Simulation summary

We ran r2SCAN meta-GGA on intermetallic Zr$_{2}$TaFe [#99] and found that its maximum ρλ over the transport axes is 19.6 ×10⁻¹⁶ Ω m² and its spin polarisation of the current is 3 %.
When intermetallic SrCa$_{2}$Pd$_{9}$ [#166] is calculated with r2SCAN meta-GGA, the maximum ρλ over the transport axes is 30.9 ×10⁻¹⁶ Ω m².